DFT results

Formula; Symmetry; Method; Result
Ga6PN5; P31m; DFT-PBEsol; static dielectric constant 12
WMo₃Se₈; #187; HSE06@PBE; calculated smallest direct gap 1.941 eV